Mg<sub>14</sub>ScY (#216)
functional: r2SCAN
V/N: 23.6 Å³/atom

Re<sub>5</sub>NbN<sub>3</sub> (#186), neutral N vacancy (V<sub>N</sub>), μ_N at the N-rich limit
functional: r2SCAN
defect formation enthalpy ΔH<sub>f</sub>: 0.32 eV

Mg<sub>10</sub>GeTe<sub>12</sub> (#143)
functional: r²SCAN+rVV10
enthalpy of formation: -0.86 eV/atom

CuY<sub>8</sub>Sr<sub>3</sub>F<sub>32</sub> (#1)
functional: r2SCAN
remark: the magnetic order is undecided
max. atomic moment: 0.78 μ_B
magnetization: 0.02 T
ferromagnetic stabilization energy relative to the lowest competing magnetic order: 0.0 meV per magnetic atom

Ag<sub>4</sub>Hg<sub>4</sub>V<sub>3</sub>O<sub>16</sub>As (#36)
functional: r2SCAN
mass density: 7.17 g/cc
energy relative to competing phases: 21 meV/atom
cohesion energy: 3.99 eV/atom

Fe<sub>2</sub>ThSiC (#63)
functional: r2SCAN
enthalpy of formation: -0.43 eV/atom

W<sub>3</sub>V<sub>2</sub>O<sub>12</sub> (#60)
functional: r2SCAN
remark: the magnetic order is undecided
net spin moment: 0.24 μ_B/atom

CrB-type YSi (#63), (010) slab
functional: r2SCAN
remark: on (010)
r²SCAN barrier height E<sub>b</sub> for dissociative chemisorption of gaseous N<sub>2</sub>: 0.00 eV

Au<sub>2</sub>ScCsSb<sub>2</sub> (#194), (0001) slab
functional: r2SCAN
work function φ: 0.92 eV

ordered Ge<sub>0.125</sub>Si<sub>0.875</sub> (#166), (10-11) slab
functional: r2SCAN
remark: may be polar
specific surface energy: 1.61 J/m^2

ZrTi2Co3 (P4/mmm)
functional: r2SCAN
V/N: 14.3 Å³/atom

V<sub>2</sub>Ti<sub>4</sub>TlO<sub>4</sub>N<sub>4</sub> (#4)
functional: r2SCAN
max. atomic moment: 1.34 μ_B
magnetization: 0.00 T
magnitude of the spin polarization at the Fermi level: 0.00 %

TiCuLaBaO<sub>6</sub> (#123)
functional: r2SCAN
mass density: 6.57 g/cc
energy relative to competing phases: 18 meV/atom
cohesion energy: 5.98 eV/atom
density of states at the Fermi level: 0.05 per eV per atom

SrNdGaO4 (Cmcm), (010) surface, against: CdTe
functional: band alignment in G0W0 (on r²SCAN's bands)
remark: about 1.7 eV more on a face of like energy; the crystal distorts in a learned potential; 4f levels left out
quasiparticle ionisation energy (IE) from G_0W_0: 6.11 eV
depth of the G0W0 quasiparticle conduction band edge below the vacuum level: 0.54 eV
G0W0 hole injection barrier from CdTe at the lowest-energy surface: -0.18 eV
G0W0 barrier min(Φ<sub>e</sub>, Φ<sub>h</sub>) for injection from CdTe: -0.18 eV

SnLaGe (#63)
functional: r2SCAN
B<sub>0</sub>: 64 GPa

Ta<sub>2</sub>CaO<sub>6</sub> (#62)
functional: HSE06
net spin moment: 0.00 μ_B/atom